First-principles data

1. Cu7 Mg2 Y3 [#166]: r2SCAN ω_p 4.27 eV, v_F,rms 4.34 ×10⁵ m/s, electrical resistivity times electron MFP 12.5 ×10⁻¹⁶ Ω m², ω_p,min 4.23 eV, maximum plasma frequency 4.35 eV, ρλ product along the best axis 12.2 ×10⁻¹⁶ Ω m²
2. V2Rh9Al [P4/mmm]: r2SCAN ω_p 4.76 eV, v_F,rms 4.33 ×10⁵ m/s, electrical resistivity times electron MFP 10.0 ×10⁻¹⁶ Ω m², ω_p,min 3.79 eV, maximum plasma frequency 5.18 eV, ρλ product along the best axis 8.49 ×10⁻¹⁶ Ω m²
3. Ge2 Ni9 Sb1 [#123]: r2SCAN ω_p 2.54 eV, v_F,rms 3.02 ×10⁵ m/s, electrical resistivity times electron MFP 24.0 ×10⁻¹⁶ Ω m², ω_p,min 2.22 eV, maximum plasma frequency 2.68 eV, ρλ product along the best axis 21.5 ×10⁻¹⁶ Ω m²
4. Cu1 Sn4 Ti1 [#124]: r2SCAN ω_p 4.11 eV, v_F,rms 5.48 ×10⁵ m/s, electrical resistivity times electron MFP 18.1 ×10⁻¹⁶ Ω m², ω_p,min 3.97 eV, maximum plasma frequency 4.38 eV, ρλ product along the best axis 16.0 ×10⁻¹⁶ Ω m²
5. Hf1 Pu3 Rb4 S8 [#166]: r2SCAN+rVV10 ω_p 0.58 eV, v_F,rms 0.78 ×10⁵ m/s, electrical resistivity times electron MFP 153 ×10⁻¹⁶ Ω m², ω_p,min 0.41 eV, maximum plasma frequency 0.65 eV, ρλ product along the best axis 121 ×10⁻¹⁶ Ω m²
6. CeIrSn [P-62m]: r2SCAN ω_p 1.39 eV, v_F,rms 1.35 ×10⁵ m/s, electrical resistivity times electron MFP 47.4 ×10⁻¹⁶ Ω m², ω_p,min 0.99 eV, maximum plasma frequency 1.96 eV, ρλ product along the best axis 26.4 ×10⁻¹⁶ Ω m²
7. Cu2 Pd5 Zn2 [#8]: r2SCAN ω_p 4.94 eV, v_F,rms 6.56 ×10⁵ m/s, electrical resistivity times electron MFP 13.9 ×10⁻¹⁶ Ω m², ω_p,min 4.30 eV, maximum plasma frequency 5.56 eV, ρλ product along the best axis 11.0 ×10⁻¹⁶ Ω m²
8. Fe4 Pd5 Rh1 [#12]: r2SCAN ω_p 5.23 eV, v_F,rms 4.18 ×10⁵ m/s, electrical resistivity times electron MFP 11.2 ×10⁻¹⁶ Ω m², ω_p,min 5.04 eV, maximum plasma frequency 5.33 eV, ρλ product along the best axis 9.22 ×10⁻¹⁶ Ω m²